{"compound": "(111) AgGe₃Te₄ surface", "space_group": "Pm", "method": "DFT-r2SCAN", "specific surface energy [J m⁻²]": 0.28}